First-principles data

LAK on r2SCAN geometries predicts that an In atom (bonded to 6 O; to 5 O without the defect; 3.84 Å from the defect) at an O vacancy holding one H (charge -1; as H on metal; the missing O was bonded to 3 In; nearest metals In at 1.7 Å, In at 2.0 Å, In at 2.3 Å, In at 2.9 Å and Zn at 3.4 Å) in indium zinc oxide (amorphous, 5 In per 1 Zn) (remark: such values missed their lab check, which had only other elements; a learned potential made the glass; the structure isn't a minimum in HSE06; it may ionize in a larger cell; metals trap two of the electrons, and in HSE06 such forms are almost never as stable as charge +1) has a ¹¹⁵In quadrupolar coupling constant C_Q of -166 MHz. HSE06 on r2SCAN geometries predicts that an In atom (bonded to 5 O; 2.97 Å from the defect) at an O vacancy holding one H (charge -1; as H on metal; the missing O was bonded to 3 In; nearest metals In at 1.7 Å, In at 2.3 Å, In at 2.5 Å, In at 3.0 Å and In at 3.0 Å) in indium zinc oxide (amorphous, 2 In per 1 Zn) (remark: such values missed their lab check, which had only other elements; a learned potential made the glass; the structure isn't a minimum in HSE06; it may ionize in a larger cell; metals trap two of the electrons, and in HSE06 such forms are almost never as stable as charge +1) has a ¹¹⁵In quadrupolar coupling constant C_Q of 134 MHz. LAK on r2SCAN geometries predicts that an In atom (bonded to 5 O at 2.06 to 2.20 Å) (the lower in coupling of 2 such) in amorphous mixed oxide of indium, gallium and zinc in the atomic proportions 3:2:1 (defect-free, quenched sample 8) (remark: such values missed their lab check, which had only other elements; a learned potential made the glass; the sign means little, as η is near 1) has a ¹¹⁵In quadrupolar coupling constant C_Q of 173 MHz. HSE06 on r2SCAN geometries predicts that an In atom (bonded to 6 O; 3.81 Å from the defect) at an O vacancy holding one H (charge +1; as H on metal; the missing O was bonded to 2 In and 1 Ga; nearest metals Ga at 1.9 Å, In at 2.3 Å, In at 2.6 Å, In at 3.2 Å and In at 3.4 Å) in amorphous In-Ga oxide (In:Ga = 2:1) (remark: such values missed their lab check, which had only other elements; a learned potential made the glass) has a ¹¹⁵In quadrupolar coupling constant C_Q of 230 MHz. r2SCAN gives an In atom (bonded to 5 O; 2.76 Å from the defect) at interstitial H (charge -1; as H on metal; nearest metals In at 1.8 Å, Zn at 2.2 Å, In at 2.8 Å, In at 3.2 Å and In at 3.2 Å) in amorphous mixed oxide of indium, gallium and zinc in the atomic proportions 10:1:1 (remark: such values missed their lab check, which had only other elements; a learned potential made the glass; usually not the lowest form at this charge; includes a lasting rearrangement of the glass; the sign means little, as η is near 1) a ¹¹⁵In quadrupolar coupling constant C_Q of 279 MHz and an asymmetry ηQ of the quadrupole coupling tensor of 0.96. r2SCAN gives an In atom (bonded to 5 O; to 6 O without the defect; 2.36 Å from the defect) at an O vacancy holding one H (charge -1; as H on metal; the missing O was bonded to 2 In and 1 Ga; nearest metals In at 1.6 Å, Ga at 2.4 Å, In at 2.4 Å, Ga at 2.8 Å and Zn at 3.1 Å) in amorphous mixed oxide of indium, gallium and zinc in the atomic proportions 2:3:1 (remark: such values missed their lab check, which had only other elements; a learned potential made the glass; metals trap two of the electrons, and in HSE06 such forms are almost never as stable as charge +1) a ¹¹⁵In quadrupolar coupling constant C_Q of 208 MHz and an asymmetry ηQ of the quadrupole coupling tensor of 0.56. LAK on r2SCAN geometries gives an In atom (bonded to 6 O at 2.11 to 2.58 Å) in In2O3 in the amorphous state (defect-free, quenched sample 5) (remark: such values missed their lab check, which had only other elements; a learned potential made the glass) a ¹¹⁵In quadrupolar coupling constant C_Q of 214 MHz. r2SCAN predicts that an In atom (bonded to 5 O; 3.91 Å from the defect) at interstitial H (charge -1; as H on metal; nearest metals In at 1.8 Å, In at 1.9 Å, In at 3.1 Å, In at 3.3 Å and Ga at 3.4 Å) in amorphous In-Ga-Zn oxide (In:Ga:Zn = 3:1:1) (remark: such values missed their lab check, which had only other elements; a learned potential made the glass; usually not the lowest form at this charge) has a ¹¹⁵In quadrupolar coupling constant C_Q of 248 MHz and an asymmetry ηQ of the quadrupole coupling tensor of 0.53.